Calculated properties

monoclinic AlNbO4 (C2/m); r2SCAN; heat of formation: -3.09 eV per atom